First-principles data

SiO2 (space group Cc), (010) surface, 4.4 Å film by GGA-PBE → mean distance to the nearest neighbour 1.638 Å, distance between the film's outermost nuclei 2.278 Å, shortest distance between two atoms 1.618 Å
(1 0 0) GaPO₄ surface (space group I-4, No. 82), 7.4 Å film by GGA-PBEsol → mean distance to the nearest neighbour 1.590 Å, distance between the film's outermost nuclei 6.734 Å, shortest distance between two atoms 1.461 Å
PdSe2 (space group Pa-3), (111) surface, 11.0 Å film by GGA-PBE → mean distance to the nearest neighbour 2.529 Å, distance between the film's outermost nuclei 9.181 Å, shortest distance between two atoms 2.486 Å
(1 0 0) NaBiS₂ surface (space group Fdd2, No. 43), 4.1 Å film by GGA-PBE → mean distance to the nearest neighbour 2.584 Å, distance between the film's outermost nuclei 1.736 Å, shortest distance between two atoms 2.536 Å
(0 0 1) Hf₂S₃O surface (space group P2₁, No. 4), 13.1 Å film by GGA-PBE → mean distance to the nearest neighbour 2.248 Å, distance between the film's outermost nuclei 12.53 Å, shortest distance between two atoms 1.980 Å
(11-20) ordered InP₀.₆As₀.₄ surface (space group R3m, No. 160), 8.4 Å film by GGA-PBEsol → mean distance to the nearest neighbour 2.544 Å, distance between the film's outermost nuclei 7.099 Å, shortest distance between two atoms 2.513 Å
(1 0 0) MgCuO₂ surface (space group Pmn2₁, No. 31), 9.9 Å film by GGA-PBEsol → mean distance to the nearest neighbour 1.905 Å, distance between the film's outermost nuclei 8.342 Å, shortest distance between two atoms 1.825 Å
(0 1 0) gamma-Y₂Si₂O₇ surface (space group P2₁/c, No. 14), 16.2 Å film by GGA-PBEsol → mean distance to the nearest neighbour 1.745 Å, distance between the film's outermost nuclei 15.25 Å, shortest distance between two atoms 1.626 Å
(0001) ilmenite-type CdSnO₃ surface, 9.9 Å film by LDA → mean distance to the nearest neighbour 2.065 Å, distance between the film's outermost nuclei 7.831 Å, shortest distance between two atoms 2.022 Å
(1 0 0) PtIrGeSi surface (space group Pmn2₁, No. 31), 3.6 Å film by GGA-PBEsol → mean distance to the nearest neighbour 2.377 Å, distance between the film's outermost nuclei 2.970 Å, shortest distance between two atoms 2.329 Å
AgPS3 (space group C2/m), (110) surface, 22.6 Å film by GGA-PBE → mean distance to the nearest neighbour 2.151 Å, distance between the film's outermost nuclei 20.53 Å, shortest distance between two atoms 1.993 Å
ErTaO4 (space group I-4m2), (100) surface, 8.0 Å film by GGA-PBEsol → mean distance to the nearest neighbour 1.965 Å, distance between the film's outermost nuclei 6.895 Å, shortest distance between two atoms 1.814 Å
(1 1 0) NaCl-type SnAs surface, 8.1 Å film by GGA-PBEsol → mean distance to the nearest neighbour 2.721 Å, distance between the film's outermost nuclei 6.859 Å, shortest distance between two atoms 2.709 Å
lautite (CuAsS) (space group Pnma, No. 62), (1 0 0) slab, 5.6 Å film by LDA → mean distance to the nearest neighbour 2.205 Å, distance between the film's outermost nuclei 3.951 Å, shortest distance between two atoms 2.184 Å
(1 1 0) TiAu₂ surface (space group I4/mmm, No. 139), 12.1 Å film by GGA-PBEsol → mean distance to the nearest neighbour 2.752 Å, distance between the film's outermost nuclei 9.652 Å, shortest distance between two atoms 2.731 Å
(0 1 0) orthorhombic Mo₂C surface, 9.1 Å film by GGA-PBE → mean distance to the nearest neighbour 2.081 Å, distance between the film's outermost nuclei 7.659 Å, shortest distance between two atoms 2.032 Å
(1 0 0) In₂AlP₂Sb surface (space group Imm2, No. 44), 10.5 Å film by GGA-PBEsol → mean distance to the nearest neighbour 2.497 Å, distance between the film's outermost nuclei 9.352 Å, shortest distance between two atoms 2.345 Å
(11-20) NaYO₂ surface (space group R-3m, No. 166), 3.4 Å film by GGA-PBE → mean distance to the nearest neighbour 2.118 Å, distance between the film's outermost nuclei 1.349 Å, shortest distance between two atoms 2.077 Å
(0 1 0) Na₂MnCl₄ surface (space group Pbam, No. 55), 17.6 Å film by GGA-PBEsol → mean distance to the nearest neighbour 2.553 Å, distance between the film's outermost nuclei 16.29 Å, shortest distance between two atoms 2.409 Å
(11-20) ordered Mg₀.₅Zn₀.₅O surface (space group P3m1, No. 156), 8.2 Å film by GGA-PBEsol → mean distance to the nearest neighbour 1.923 Å, distance between the film's outermost nuclei 6.577 Å, shortest distance between two atoms 1.866 Å
Ta2O5 (space group Cmmm), (110) surface, 11.1 Å film by GGA-PBEsol → mean distance to the nearest neighbour 1.905 Å, distance between the film's outermost nuclei 9.566 Å, shortest distance between two atoms 1.837 Å
(0 1 0) Hg₄S₂SeTe surface (space group Cm, No. 8), 8.6 Å film by GGA-PBEsol → mean distance to the nearest neighbour 2.540 Å, distance between the film's outermost nuclei 7.476 Å, shortest distance between two atoms 2.475 Å
(0 1 0) M-YNbO₄ surface, 5.5 Å film by r²SCAN → mean distance to the nearest neighbour 1.908 Å, distance between the film's outermost nuclei 4.635 Å, shortest distance between two atoms 1.839 Å
(10-10) IrCo₃Ru₂ surface (space group P-3m1, No. 164), 6.8 Å film by GGA-PBEsol → mean distance to the nearest neighbour 2.453 Å, distance between the film's outermost nuclei 5.858 Å, shortest distance between two atoms 2.366 Å
(1 0 0) In₂AlSb₂As surface (space group Imm2, No. 44), 6.6 Å film by GGA-PBEsol → mean distance to the nearest neighbour 2.595 Å, distance between the film's outermost nuclei 5.098 Å, shortest distance between two atoms 2.460 Å
(0 1 0) CdZn₂SSe₂ surface (space group Cm, No. 8), 4.1 Å film by GGA-PBE → mean distance to the nearest neighbour 2.360 Å, distance between the film's outermost nuclei 2.579 Å, shortest distance between two atoms 2.266 Å
(1 0 0) MoFeP surface (space group Pnma, No. 62), 11.7 Å film by GGA-PBEsol (remark: doubtful) → mean distance to the nearest neighbour 2.269 Å, distance between the film's outermost nuclei 11.38 Å, shortest distance between two atoms 2.143 Å
(0 0 1) rock salt NbC surface (space group Fm-3m, No. 225), 6.7 Å film by GGA-PBE → mean distance to the nearest neighbour 2.169 Å, distance between the film's outermost nuclei 4.625 Å, shortest distance between two atoms 2.089 Å
(1 0 0) In₂GaTe₃ surface (space group Immm, No. 71), 6.5 Å film by GGA-PBE → mean distance to the nearest neighbour 3.018 Å, distance between the film's outermost nuclei 4.329 Å, shortest distance between two atoms 2.914 Å
(0001) ilmenite MgSnO₃ surface, 9.4 Å film by GGA-PBEsol → mean distance to the nearest neighbour 1.994 Å, distance between the film's outermost nuclei 7.575 Å, shortest distance between two atoms 1.901 Å
(0 1 0) TaNb₂C₃ surface (space group Immm, No. 71), 9.0 Å film by GGA-PBE → mean distance to the nearest neighbour 2.141 Å, distance between the film's outermost nuclei 6.809 Å, shortest distance between two atoms 2.050 Å
(11-20) Ga₃SbAs₂ surface (space group P3m1, No. 156), 10.4 Å film by GGA-PBE → mean distance to the nearest neighbour 2.509 Å, distance between the film's outermost nuclei 9.329 Å, shortest distance between two atoms 2.452 Å